Calculations on the (110) facet of cubic TmHg intermetallic (space group Pm-3m) (5.2 Å thin film) with PBEsol yield a ⟨dNN⟩ of 3.082 angstrom, a film thickness t from the outermost nuclear positions of 2.544 angstrom and a smallest interatomic separation of 3.082 angstrom.

With MACE-MPA-0 (machine-learned potential), we obtain for the (110) facet of tetragonal Ti2TaRh3 intermetallic (space group P4/mmm) (8.2 Å thin film) a surface formation energy of 2.07 J m-2.

With HSE06, we obtain for trigonal Ba6Mg6AsP5H6 (space group P31m) a mixing energy relative to BaMgAsH and BaMgPH in the P3m1 structure of 0.387 meV per atom.

Calculations on a Hf-on-Ta substitution (HfTa) in rhombohedral TaNbCo3Cu intermetallic (space group R3m) (site fraction 1/4) with r2SCAN yield a substitution energy E_sub of -0.52 eV.

Calculations on an Ir-on-Co substitution (IrCo) in tetragonal MnCoGa2 intermetallic (space group P4/mmm) (site fraction 1/8) with PBEsol+DMFT yield a largest paramagnetic-state d-shell local moment at long times of 2.915 μB and a largest instantaneous d-shell moment m_inst of 3.223 μB.

Calculations on a neutral Al-on-Pt antisite (AlPt) in cubic TaPtAl intermetallic (space group F-43m) (24-atom simulation cell) with rSCAN yield a total spin moment ms of the cell of 2.998 μB and a maximum local spin moment of 0.459 μB.

With r2SCAN, we obtain for the neutral Mg vacancy (VMg) (next to 4 Ca and 4 La) in tetragonal Ca3Mg4La intermetallic (space group P4/mmm) (32 atoms per supercell, pure elements as reference) a formation enthalpy of 1.11 eV.

With r²SCAN+D3(BJ), we obtain for Au substituting for Ti in 1T-TiSe2 (space group P-3m1) (1 in 9) an a-axis lattice constant of 3.553 angstrom, a c-axis length of 6.004 angstrom, an average of the 6 shortest interatomic distances from the doping site of 2.619 angstrom and a relative change in mean atomic volume of 0.367 %.

With r2SCAN, we obtain for scheelite-type cesium pertechnetate a ΔEf of -1.92 eV/atom.

Calculations on the (0001) facet of hexagonal SiGe (space group P-6m2) (H-terminated 12.9 Å slab) with HSE06@PBE yield an EA of 3.38 eV.

With SevenNet-l3i5 (machine-learned potential), we obtain for Y6AsBi5 (space group C2/m) a polycrystalline shear modulus in the Voigt-Reuss-Hill approximation of 23.23 GPa, a Young's modulus (Voigt–Reuss–Hill average) of 60.87 GPa, a maximum phonon frequency at Γ (simulation cell) of 149.2 cm⁻¹, a ν (Hill average) of 0.310, a longitudinal sound velocity vl (polycrystalline) of 3.367 km s⁻¹ and a vt (polycrystal) of 1.766 km s⁻¹.

With PBEsol, we obtain for the (100) surface of Ba2Bi (space group I4/mmm) (7.8 Å film) a vacuum work function of 2.65 eV.

Calculations on monoclinic La2Ni2O5 (lanthanum nickel oxide) (space group C2/c) with BEEF-vdW (remark: doubtful: the moment doesn't fit the electron count, so bands are partly filled on this k-mesh) yield a maximum local spin moment of 1.313 μB.

Calculations on the (11-20) facet of trigonal SrMg5P4 (strontium magnesium phosphide) (space group P-3m1) (8.4 Å thin film) with HISS yield an EA of 2.58 eV.

Calculations on a Sb-on-Si substitution (SbSi) (site 12 of 14) in rhombohedral GeSi7 (space group R3m) (site fraction 1/42) with r2SCAN yield a calculated maximum gap around the Fermi energy of 0.565 eV and a calculated energy gap between occupied and unoccupied states of 0.000 eV.

With HISS+SOC, we obtain for the (100) facet of orthorhombic Hg2Zn3S5 (mercury zinc sulfide) (space group Imm2) (3.9 Å thin film) an EA of 3.45 eV.

With PBEsol, we obtain for the neutral Ir vacancy (VIr) (site 2 of 7) in orthorhombic Fe3Ir13 intermetallic (space group Amm2) (32-atom supercell, Ir-rich conditions) a formation enthalpy of 2.21 eV.

With r2SCAN, we obtain for the neutral Zn vacancy (VZn) (site 2 of 3) in tetragonal Ba2Au3Zn4Al intermetallic (space group P-4m2) (40 atoms per supercell, pure elements as reference) a formation enthalpy of 0.61 eV.

Calculations on the (100) facet of tetragonal Zr2PdAl2 intermetallic (space group P4/mbm) (9.7 Å thin film) with EAM (force field) yield a surface formation energy of 1.20 J m-2.

With r²SCAN+rVV10, we obtain for tetragonal BaSrLa2Co4O10 (space group I4/mmm) (remark: doubtful: the run may have ended in a false, metastable or unconverged electronic or spin state) a ΔEf of -2.32 eV/atom.

With PBEsol, we obtain for the (001) facet of monoclinic CuI2Br (space group P2_1/m) (10.3 Å thin film) a vacuum work function of 5.42 eV.

With r²SCAN+D3(BJ)-ATM, we obtain for a Po-on-Se substitution (PoSe) (next to 1 Be) in monoclinic MgBeSe2 (magnesium beryllium selenide) (space group Cm) (site fraction 1/24) (remark: doubtful: it includes the strain energy of another functional's geometry) a substitution energy E_sub of 2.05 eV.

With r2SCAN, we obtain for Cd substituting for B in LiBC (space group P63/mmc) (1 in 18) a substitution energy E_sub of 8.68 eV.

With r2SCAN, we obtain for an As-on-vanadium substitution (As(V)) in shcherbinaite (vanadia) (dopant: As, 6.25%) a calculated maximum gap around the Fermi energy of 1.771 eV and a calculated energy gap between occupied and unoccupied states of 1.771 eV. In experiments on undoped V2O5 (Pmmn), the band gap is 2.24 eV (single crystal, semiconducting state).

With r2SCAN, we obtain for monoclinic Sr2AlGeP (space group P2_1/m) a V/N of 28.8 Å³ per atom.

With MACE-MPA-0 (machine-learned potential), we obtain for monoclinic Cs2Rb2RhO4 (cesium rubidium rhodium oxide) (space group Cm) a bulk elastic modulus of 24 GPa.

Calculations on a Pb-on-Sn substitution (PbSn) in cubic Fe2CoSn intermetallic (space group F-43m) (site fraction 1/8) with r2SCAN yield a DOS within ~0.4 eV of EF of 0.712 states/eV per atom, a spin polarization P close to the Fermi level of -52.33 %, a total spin moment ms of the cell of 51.84 μB and a maximum local spin moment of 2.970 μB.

With PBEsol, we obtain for the (100) surface of Ba2SrB2O6 (space group C2/m) (8.5 Å film) an IP of 4.04 eV.

Calculations on monoclinic Cs4IrSO3 (space group Cm) with SevenNet-0 (machine-learned potential) yield a bulk elastic modulus of 19 GPa.

Calculations on tetragonal Sn2Si3C2Ge3 (space group I-4m2) with r²SCAN+SOC (remark: doubtful: the average over energy may be far from the value at the Fermi level itself, and can even change the other way) yield a DOS within ~0.4 eV of EF of 0.093 states/eV per atom.

Calculations on the (010) surface of Cr2O3 (space group Immm) (3.9 Å film) with PBEsol+U (remark: not the ground state) yield an EA of 3.86 eV. In experiments on Cr2O3 (R-3c), the electron affinity is 3.93 eV.

Calculations on Au8In (space group C2/m) with PBEsol yield an avg. distance from Au to its 12 NNs of 2.908 angstrom.